Calculated properties

[scalar-relativistic r²SCAN] isolated system of one neutral ruthenium atom and one neutral thallium atom, lowest-energy state found, separate α and β spatial orbitals: net number of unpaired spins (0.4 Å apart) = 3, net number of unpaired spins (0.45 Å apart) = 3, net number of unpaired spins (0.5 Å apart) = 1, net number of unpaired spins (0.6 Å apart) = 1, net number of unpaired spins (0.7 Å apart) = 1, net number of unpaired spins (0.8 Å apart) = 1
[optB88-vdW//rev-vdW-DF2] ring opening of adsorbed cyclo[BBB] to adsorbed BBB on Ir(211) (remark: not checked against measurements): reaction energy (each species adsorbed separately) = -0.73 eV
[LAK on r²SCAN geometries] amorphous indium gallium zinc oxide with an atomic ratio of In:Ga:Zn = 2:1:1, H atom (neighbours Zn at 1.67 Å (which has 4 O), In at 1.94 Å (4 O); nearest O at 2.53 and 2.73 Å; H at 2.11 Å) at an O vacancy holding two H (charge +1; as two H on metals; the missing O was bonded to 1 In, 1 Ga and 2 Zn; nearest metals In at 1.8 Å, Zn at 2.2 Å, Zn at 2.2 Å, Ga at 2.3 Å and Zn at 3.5 Å) (remark: a learned potential made the glass; the structure isn't a minimum in HSE06; this form is never the stable one in HSE06): net s spin on the atom (in its PAW sphere) = 0.117 electrons
[PBEsol ΔSCF on r²SCAN+rVV10 geometries] α-cristobalite SiO2(101) with 4.9 single silanols per nm², C atom (in C10H26HfN3; bonded to 3 H and C; one of 5 alike) of the adsorbed product of the step O-Hf(NEt2)3* → O-Hf(NHEt)(NEt2)2* + CH2=CH2 (earlier: Hf(NEt2)4 binds at O-H and loses NEt2 as HNEt2), coverage 0.61 per nm² (remark: not checked against measurements; the product may have lower forms): core-level C 1s binding-energy shift (relative to C bonded to 3 H and C in gaseous Hf(NEt2)4) = -0.09 eV
[DFT (PBEsol)] a single Cu adatom on Ru(0001) with Zn in a quarter of its top layer (remark: the added element's arrangement is assumed): distance to the nearest Ru atom (at the easiest hop's saddle) = 2.37 Å, height above the clean surface's outermost atom (at the easiest hop's saddle) = 1.71 Å, Bader charge (at the easiest hop's saddle) = 0.03 e, magnitude of its Hirshfeld spin moment (at the easiest hop's saddle) = 0.00 μB
[rev-vdW-DF2//r²SCAN+rVV10] otherwise Cl-covered Si(001)-2×1, reaction SiH3CH3(g) → SiH3* + CH3* (dissociative adsorption) at the two atoms of one dimer (bare Si and bare Si), 2.36 nm² cell (remark: r2SCAN+rVV10 missed its lab check on barriers; a higher saddle may lie on the way): activation barrier (from the adsorbed state) = 1.23 eV, transition-state energy (relative to the separated reactants) = 0.51 eV, reverse barrier = 2.87 eV
[r²SCAN + Landauer transport] Σ99 (557)[1-10] symmetric tilt grain boundary in fcc Rh (remark: this method missed its lab check; may not be converged): specific resistance = 0.332 fΩ m², mean electron reflection probability = 42.6 %, Landauer conductance per area = 1.283 ×10¹⁵ S/m²
[r2SCAN meta-GGA] 4H-silicon carbide, O_i defect, spin state with total moment 1 μB for defect charge +1 and 0 μB for defect charge 0, metastable form of the defect at charge 0 (remark: such energies were too low in their lab check): vertical emission energy if radiative (electron capture at charge +1) = 1.02 eV, vertical photoionization energy (hole release from charge +1) = 1.59 eV
[DD-PBE0 on HSE06 geometries] hexagonal germania, Vac_O-Vac_O, spin-1/2 center with charge -1 and roughly C2 symmetry: net spin on all the Ge atoms = 0.68 electrons, net spin on all the O atoms = 0.32 electrons
[r²SCAN + T-matrix and Boltzmann transport] α-aluminum oxide, W_Al defect, +3 charge state, 1 × 10²⁰ defects per cm³, excluding scattering by free carriers, isotropic average (remark: this method missed its lab check on dopants that give free carriers; the defect's scattering is probably a little low): lattice thermal conductivity at 300 K (with only the defect's force-constant change) = 30.5 W/(m K)
[B2GP-PLYP-D3(BJ)//ωB97X-D3(BJ)] gas-phase ion-pair formation e⁻ + borazine → H5B3N3⁺ (SMILES [B]1NBNBN1) + H⁻ + e⁻ (remark: not checked against measurements): thermochemical threshold energy at 0 K = 10.71 eV
[r²SCAN+rVV10] wurtzite GaN with 8.33% Zn and 8.33% Si on the cation sublattice, film orientation (0001), -2% biaxial strain, Ga40Zn4Si4N48 simulation cell, one quasi-random structure: mean Born effective charge of Ga (perpendicular to c) = 2.62 e, mean Born effective charge of Ga (along c) = 2.78 e, mean Born effective charge of Zn (perpendicular to c) = 1.81 e, mean Born effective charge of Zn (along c) = 2.01 e, mean Born effective charge of Si (perpendicular to c) = 3.15 e, mean Born effective charge of Si (along c) = 3.31 e